{"compound": "MgNi2Al2", "space_group": "P4/mbm", "method": "r2SCAN", "electronic DOS at the Fermi energy [per eV per atom]": 0.32}